Simulation summary

Q: What does PBE+D3(BJ) give for bismuth substituting for sulfur (next to 3 Mo) in MoHfS4 [P-6m2, hexagonal] (25% Bi)?
A: The density of electronic states g(E) within roughly 0.4 eV on either side of the Fermi level is 0.565 states/eV per atom.

Q: What does optB88-vdW give for an ultrathin sheet of TaVS5 [Pmm2, orthorhombic] (1 layer) (remark: doubtful)?
A: The work function is 5.8 eV.

Q: What does PW91 give for ordered Ge1.5Sn0.5SiN4 [Pm, monoclinic] (remark: doubtful)?
A: The m_h* (harmonic average over directions) is 1.775 mₑ.

In the lab, undoped LaAlO3 (perovskite) shows a band gap of 5.6 eV (d-state bandgap).
Q: What does revPBE give for germanium substituting for aluminum in lanthanum aluminum oxide [I4/mcm, tetragonal] (1 in 8)?
A: The calculated largest gap near E_F is 3.574 eV and the calculated energy of the lowest unoccupied state relative to the highest occupied state is 0.000 eV.